Computed values

| formula | symmetry | system | method | remark | result |
|---|---|---|---|---|---|
| tetragonal Ba1 Ca1 Zn1 | P4/nmm, no. 129 | (100) surface, 9.6 Å thick | HSEsol | doubtful: it includes the strain energy of another functional's geometry | surface energy per unit area 0.6 J m-2 |
| Co4Zn | I4/m | (110) surface, 7.8 Å film | PBEsol | - | net magnetic moment μ 1.3 μB/atom |
| MnCo3B2 | Fmm2 | (110) surface, 3.6 Å film | HSE03 | - | density of states N(E) averaged over approximately EF ± 0.2 eV 0.341 states/eV per atom; spin polarisation of the electronic states near the Fermi level -0.74 %; largest atomic spin magnetic moment 3.995 μ_B |
| hexagonal Ba1 Ir1 | P6₃/mmc, no. 194 | - | HSE06 | - | density of states N(E) averaged over approximately EF ± 0.4 eV 0.980 states/eV per atom |
| hexagonal Pt3 Ti5 | P6₃/mcm, no. 193 | neutral Pt_Ti center (15-fold site), 32-atom simulation cell | LDA | - | density of states N(E) averaged over approximately EF ± 0.4 eV 1.163 states/eV per atom |
| tetragonal ordered Hf₀.₂₅Zr₀.₂₅Ti₀.₅N | P4mm, no. 99 | Pb_Ti center (site 2 of 2), 1-in-8 replacement | HSE06 | - | density of states N(E) averaged over approximately EF ± 0.4 eV 0.261 states/eV per atom |
| rhombohedral Co1 Pd1 Rh2 Sc4 | R3̄m, no. 166 | - | PET-OMat-S (machine-learned potential) | - | bulk modulus K 121 GPa |
| tetragonal Al1 As1 Zr4 | P4/mcc, no. 124 | (101) surface, 6.3 Å thick | PBEsol | - | surface energy per unit area 1.9 J m-2 |